DFT results

Compound	Symmetry	Case	Method	Remark	Result
trigonal InCu3AuAg	P-3m1	P-3m1-ordered, unlike-pair fraction 0%	HISS	-	density of states within about 0.4 eV of the Fermi energy 0.231 states/eV per atom
tetragonal ordered Nb3Mo0.25W0.75	I4/mmm	-	r2SCAN meta-GGA	-	density of states within about 0.4 eV of the Fermi energy 1.079 states/eV per atom
trigonal ordered Mg0.5Cd0.5Te	P-3m1	-	DFT (PBEsol)	-	density of states within about 0.4 eV of the Fermi energy 0.167 states/eV per atom; VRH shear modulus G 14.00 GPa; modulus of elasticity (Hill average) 38.56 GPa; C11 71.71 GPa; C12 42.50 GPa; C13 38.58 GPa
monoclinic CdAl7Ir2Ba2	P2/m	-	DFT (PBEsol)	-	density of states within about 0.4 eV of the Fermi energy 0.445 states/eV per atom
cubic palladium bromide	Pa-3	-	DFT-LDA	-	density of states within about 0.4 eV of the Fermi energy 0.603 states/eV per atom
cubic Sn4Au3Ni5Zr4	P-43m	-	HSE06 hybrid DFT	doubtful	density of states within about 0.4 eV of the Fermi energy 0.257 states/eV per atom
tetragonal Rh2NbMn	P4/mmm	-	DFT (PBEsol)	-	density of states within about 0.4 eV of the Fermi energy 0.906 states/eV per atom; spin polarisation in the vicinity of the Fermi level 27.00 %; VRH shear modulus G 81.44 GPa; modulus of elasticity (Hill average) 217.4 GPa; C11 315.1 GPa; C12 132.8 GPa
cubic FeMnTi2	Fm-3m	-	DFT (PBEsol)	-	density of states within about 0.4 eV of the Fermi energy 0.869 states/eV per atom; spin polarisation in the vicinity of the Fermi level -22.71 %; highest spin moment of any atom 0.389 μ_B; magneto-crystalline anisotropy energy per atom (positive values indicate an easy axis) 0.000 meV/atom; Ku 0.000 MJ/m³; orbital magnetic moment μL of the most magnetic species 0.012 μ_B
monoclinic Sn4Ga3AlS4	Pm	-	BEEF-vdW	-	density of states within about 0.4 eV of the Fermi energy 0.316 states/eV per atom
AuSn	Immm	-	vdW-DF-C09	-	density of states within about 0.4 eV of the Fermi energy 0.464 states/eV per atom
monoclinic ordered TaSe0.25S2.75	Pm	(010)-plane biaxial strain: +2%	SG4	-	density of states within about 0.4 eV of the Fermi energy 0.211 states/eV per atom
monoclinic RuV10	C2/m	(001)-plane biaxial strain: -2%	DFT (PBEsol)	-	density of states within about 0.4 eV of the Fermi energy 1.273 states/eV per atom; strain energy per atom 6.050 meV/atom; direction-averaged in-plane stress σip (positive for tension) -3.896 GPa
trigonal Sn3Cu7Ag2	P3m1	-	DFT-LDA	-	density of states within about 0.4 eV of the Fermi energy 0.225 states/eV per atom
C10H6Br2AgI4N2	P-1	at 2 GPa	MVS	doubtful: the average over energy may be far from the value at the Fermi level itself, and can even change the other way	density of states within about 0.4 eV of the Fermi energy 0.115 states/eV per atom
monoclinic Cu2MgSiS2TeSe	Cc	-	TM	-	density of states within about 0.4 eV of the Fermi energy 0.393 states/eV per atom
Co3Ni5Sn4	P3m1	-	revTPSS	-	density of states within about 0.4 eV of the Fermi energy 0.751 states/eV per atom; spin polarisation in the vicinity of the Fermi level -32.95 %; highest spin moment of any atom 1.317 μ_B